Simulation summary

## FeCo2 (R3m), neutral Co-on-Fe antisite (6-fold site), 24-atom cell
PBEsol+DMFT results
largest screened d-shell local moment in the paramagnetic phase: 2.437 μ_B
highest instantaneous on-site magnetic moment of the d electrons: 2.727 μ_B